First-principles data

An O atom (neighbours Zn at 1.91 Å (which has 4 O), Zn at 1.92 Å (5 O), In at 2.14 Å (6 O)) in a-In–Ga–Zn–O with cation ratio In:Ga:Zn = 1:1:2 (defect-free quenched configuration #4, spectral broadening 1 eV, measured ZnO peak used as the energy calibration standard) was studied in r2SCAN with a full core hole (remark: not checked against measurements; a learned potential made the glass), where its O K-edge XANES peak height (absolute cross section, peak 1 of 2) equals 1.08 Mb and its O K-edge XAS peak cross-section (peak 2 of 2) equals 0.65 Mb.

Within HSE06+rVV10 on r2SCAN+rVV10 geometries, free-standing monolayer 1H-MoS2 with Nb in place of one Mo (simulation cell: periodic layer of 81 atoms) is found to have a highest occupied eigenvalue aligned to the vacuum level of -6.37 eV and an energy of the lowest unoccupied state referenced to the vacuum level of -6.03 eV.

SiH3CH3(ads) → SiH2CH3(ads) + H(ads) on Si-terminated NbSi2(10-12) was studied in harmonic transition-state theory on r2SCAN+rVV10//rev-vdW-DF2 (remark: the same calculation in rev-vdW-DF2 missed its lab check on barriers), where its log10 k_fwd (s⁻¹) at 200 °C equals 13.0, its log10 k_fwd (s⁻¹) at 300 °C equals 13.1, its log10 k_fwd (s⁻¹) at 400 °C equals 13.1, its log10(k_rev/s⁻¹) at 300 °C, per site at unit coverages equals 6.3 and its log10 of the reaction probability per gas-surface collision at 300 °C equals 0.0.

gaseous ZrCl3(OEt)⁻ (doublet, anion of: trichloro(ethoxo)zirconium) was studied in ωB97X-D3(BJ), where its Hirshfeld charge on Zr equals 0.40 e, its net charge on each Cl atom from Hirshfeld population analysis equals -0.37 e, its Hirshfeld charge on the ethoxy ligand equals -0.31 e, its integrated spin density on the Zr atom (Hirshfeld partitioning) equals 0.84, its Hirshfeld N_α − N_β for each Cl atom equals 0.04 and its Hirshfeld ρ_spin(OEt) equals 0.04.